Calculated properties

With HSE06, we obtain for Hg at the Ga position in zinc-blende gallium monophosphide (charge 0, spin 1/2, about Cs symmetry, nucleus: P with 4 Ga at 2.36 Å, 7.84 Å from the atom with the most spin, mean of 2 alike) (remark: probably depends on the cell's size; sensitive to the k-mesh; the isotropic part lacks core polarization) a principal ³¹P hyperfine value (smallest in size) of -1.46 MHz, a principal ³¹P hyperfine value (middle in size) of -1.93 MHz and a principal ³¹P hyperfine value (largest in size) of 26.9 MHz.
Calculations on the reaction GeCl3* + H* → GeCl2* + HCl(g) (elimination from an adsorbed fragment; the group's Cl leaves with the other site's H) at the two atoms of one dimer (Si-GeCl3 and Si-H) on otherwise H-covered Si(001)-2×1 (2.36 nm² cell) with HSE06-D3(BJ)//r2SCAN+rVV10 (remark: not checked against measurements; the path's product lies well above the lowest) yield a reaction energy (to the separated products) of 3.09 eV, a reaction energy (to the adsorbed products, before desorption) of 2.71 eV and a desorption energy of the gaseous product of 0.38 eV.
With DD-PBE0 on HSE06 geometries, we obtain for Nb at the Zr position in monoclinic zirconium(IV) oxide (P2₁/c) (charge 0, spin 1/2, about C1 symmetry, nucleus: O with 2 Zr at 2.07 to 2.08 Å and 1 Nb at 2.08 Å, 2.08 Å from the atom with the most spin) (remark: the sign means little, as η is near 1) a quadrupole coupling eQVzz/h of ¹⁷O of 1.05 MHz.
With r2SCAN+rVV10, we obtain for the reaction CCTBA → CO* + C11H10Co2O5* (dissociative adsorption) on uncovered W(110) surface (1.13 nm² supercell) (remark: a bond of the adsorbed molecule has already changed) a zero-point correction to the adsorption energy before reaction of -0.06 eV.
With r²SCAN, we obtain for W at the Pt position in platinum dialuminide (PtAl₂) (Fm-3m) a Bader charge of W of -3.88 e, a magnetic moment of W of 0 μB, a relaxation volume of 5.0 Å³ and a shortest W-Al distance of 2.59 Å.
Calculations on a C atom (in C9H17N2Zr; bonded to H, 2 C and Zr; one of 5 alike) of the adsorbed product of the step O-H* + ZrCp(NMe2)3 → O-Zr(C5H5)(NMe2)2* + HNMe2 on amorphous HfO₂ surface at a coverage of 6.7 OH per nm² (θ = 0.84 nm⁻²) with HSE06 ΔSCF on r2SCAN+rVV10 geometries (remark: its lab check passed, but had no case like this; one small patch, and a learned potential made the glass; the product may have lower forms) yield a core-level C 1s binding energy (from the vacuum level of the adsorbate-free surface, calibrated to one measured line) of 289.04 eV.
Calculations on SiH(CH₃)₃* → SiH(CH₃)₂* + CH₃* on Cu(111) with RPBE//rev-vdW-DF2 (remark: a lower path, on which other bonds change too, may exist; only an estimate, as no saddle converged) yield an energy of the transition state relative to the gas-phase reactant of 1.87 eV.
With LAK on r2SCAN geometries, we obtain for an O atom (bonded to 3 In and 1 Ga; 3.16 Å from the defect) at an O vacancy holding one H (charge +1; as H on metal; the missing O was bonded to 2 Ga; nearest metals Ga at 1.8 Å, Ga at 2.0 Å, Ga at 2.7 Å, In at 3.3 Å and In at 3.6 Å) in In-Ga-O in the amorphous phase (In:Ga at. ratio 1:2) (remark: such values missed their lab check; a learned potential made the glass) a quadrupole coupling C_Q of ¹⁷O of 1.30 MHz.